| crystal | symmetry | system | method | remark | result |
|---|---|---|---|---|---|
| tetragonal Cu3Sb | I4/mmm | using the Ni3Sb cell parameters | DFT-HSE06 | - | density of states within about 0.2 eV of the Fermi level 0.255 states/eV per atom; mean Fermi velocity 8.763 10⁵ m/s |
| orthorhombic Cr2Mn | Cmcm | +1.6% (010) biaxial strain | mBEEF | - | density of states within about 0.2 eV of the Fermi level 1.073 states/eV per atom |
| tetragonal DyMn2Si2 | I4/mmm | - | TM | - | density of states within about 0.2 eV of the Fermi level 1.020 states/eV per atom; spin polarisation near the Fermi level -58.05 %; largest spin moment on one atom 4.624 μB |
| tetragonal SbSnZn4 | P4/mmm | - | HISS+SOC | doubtful | density of states within about 0.2 eV of the Fermi level 0.234 states/eV per atom |
| La2ZnSi | Amm2 | - | BEEF-vdW | - | density of states within about 0.2 eV of the Fermi level 0.963 states/eV per atom; mean Fermi velocity 2.125 10⁵ m/s |
| hexagonal AuCuTa | P-6m2 | - | DFT (LDA) | - | density of states within about 0.2 eV of the Fermi level 0.312 states/eV per atom; mean Fermi velocity 6.156 10⁵ m/s |
| Ta2CrIr | P4/mmm | -3.6% biaxial strain in the (001) plane | BLYP | - | density of states within about 0.2 eV of the Fermi level 0.698 states/eV per atom; mean Fermi velocity 3.370 10⁵ m/s; energy relative to the unstrained cell 28.16 meV/atom; mean in-plane stress, positive in tension -8.833 GPa |
| rhombohedral AgSe2Tl | R-3m | +1.2% (11-20) biaxial strain | DFT-PBEsol | - | density of states within about 0.2 eV of the Fermi level 0.650 states/eV per atom; mean Fermi velocity 5.469 10⁵ m/s; energy relative to the unstrained cell 1.864 meV/atom; mean in-plane stress, positive in tension 1.006 GPa |
| hexagonal diamond Sn | - | -1% (0001) biaxial strain | DFT (LDA) | - | density of states within about 0.2 eV of the Fermi level 0.070 states/eV per atom |
| TiPt4Al | Cmmm | +3% biaxial strain in the (001) plane, other dimensions held | WC | - | density of states within about 0.2 eV of the Fermi level 0.442 states/eV per atom |
| hexagonal AuBaSn | P63/mmc | - | HSEsol | - | density of states within about 0.2 eV of the Fermi level 0.836 states/eV per atom |
| orthorhombic Cu2HgSe2SnTe2 | Fmm2 | - | optB88-vdW | - | density of states within about 0.2 eV of the Fermi level 0.135 states/eV per atom; shear modulus (Hill average) 15.75 GPa; Young's modulus (Hill average) 42.35 GPa; Poisson's ratio (Hill average) 0.345; longitudinal speed of sound in a polycrystal 3.293 km/s; transverse speed of sound in a polycrystal 1.603 km/s |